Crystal  Symmetry  Case  experiment  Theory  Result
ZrHfN2  Pmmn  on the lattice of ZrTiN2  -  r2SCAN meta-GGA  DOS within ~0.2 eV of E_F 0.275 states/eV per atom
tetragonal HfMnAu4  No. 123  at a pressure of 8 GPa  -  DFT-LDA  DOS within ~0.2 eV of E_F 0.435 states/eV per atom; spin polarisation near the Fermi level 18.65 %; max. atomic spin moment m_s 3.687 μ_B
tetragonal ZrAuIn2  No. 123  -  -  TM  DOS within ~0.2 eV of E_F 0.407 states/eV per atom; ⟨v_F⟩ 5.832 10⁵ m/s
YCu4Zn2  I4/mmm  +2.25% biaxial strain in the (001) plane  -  r²SCAN+SOC  DOS within ~0.2 eV of E_F 0.449 states/eV per atom; total energy per atom referenced to zero strain 10.12 meV per atom; ⟨σ_∥⟩ (tension positive) 4.814 GPa
tetragonal Sb2O2Te  No. 139  -  -  DFT-LDA  DOS within ~0.2 eV of E_F 0.107 states/eV per atom
hexagonal ScTi5  No. 189  -  -  M06-SX  DOS within ~0.2 eV of E_F 0.375 states/eV per atom
cubic WCr2  No. 227  -  -  DFT (PBEsol)  DOS within ~0.2 eV of E_F 1.512 states/eV per atom
tetragonal AuInPd2  No. 123  -  -  rSCAN  DOS within ~0.2 eV of E_F 0.281 states/eV per atom
trigonal ZnSbP  No. 156  -  -  DFT-LDA  DOS within ~0.2 eV of E_F 0.376 states/eV per atom; ⟨v_F⟩ 8.171 10⁵ m/s
tetragonal Ti4Cr  No. 87  -  -  r2SCAN meta-GGA  DOS within ~0.2 eV of E_F 1.290 states/eV per atom
rhombohedral LaFeO3  -  [0001] axis strained uniaxially by -3%  unstrained LaFeO3 (orthorhombic perovskite, Pnma): ordered moment 4.4 μB (for Fe, neutron diffraction)  optB86b-vdW  DOS within ~0.2 eV of E_F 0.656 states/eV per atom; spin polarisation near the Fermi level -57.18 %; max. atomic spin moment m_s 2.872 μ_B
tetragonal EuAgSeF  No. 129  -  -  PBEsol+SOC  DOS within ~0.2 eV of E_F 1.330 states/eV per atom; max. atomic spin moment m_s 6.552 μ_B; highest atom-resolved orbital moment m_L in absolute value 0.257 μ_B
YMoGe  P4/nmm  -  -  rMS-RPBEl  DOS within ~0.2 eV of E_F 0.675 states/eV per atom; spin polarisation near the Fermi level -37.50 %; max. atomic spin moment m_s 0.162 μ_B
cubic RhSn  No. 198  -  -  r2SCAN meta-GGA  DOS within ~0.2 eV of E_F 0.271 states/eV per atom
trigonal Y3As2Bi  No. 164  -  -  rMS-RPBEl  DOS within ~0.2 eV of E_F 0.216 states/eV per atom
tetragonal YNiSiN  No. 129  same cell size and shape as LaNiSiN  -  TPSS  DOS within ~0.2 eV of E_F 0.439 states/eV per atom